Q: What does r2SCAN meta-GGA give for LaInPb (I4_1md, #109)?
A: The energy of formation is -0.5 eV per atom.

Task: estimate the PET-OMat-S (machine-learned potential) result for NbZr3N4 (Cmmm, #65).
Answer: energy of formation -1.6 eV per atom

Task: estimate the DFT (PBE) result for V6GaPb (Pm-3, #200).
Answer: energy of formation 0.0 eV per atom

Q: What does rev-vdW-DF2 give for AsSbSe2Te (P2/m)?
A: The energy of formation is -0.1 eV per atom.

Task: estimate the DFT-LDA result for PdCo2Si6 (P-3m1, #164).
Answer: energy of formation -0.5 eV per atom

Task: estimate the PET-MAD-S 1.6 (machine-learned potential) result for W3GeSi5 (Cm, #8).
Answer: energy of formation -0.2 eV per atom

Task: estimate the DFT (PBE) result for Cd6SeS2Te3 (P31m, #157) (remark: doubtful: it includes the strain energy of another functional's geometry).
Answer: energy of formation -0.5 eV per atom

Task: estimate the DFT-LDA result for β-Sn3N4 (P63/m).
Answer: energy of formation 0.0 eV per atom